Simulation summary

Calculations on NaLiTeS3 (space group P21/m) with r²SCAN yield a formation enthalpy of -0.73 eV/atom.

With r2SCAN+rVV10, we obtain for C11H13ClF3N3O4S3 (space group Cc) a formation enthalpy of -0.43 eV/atom.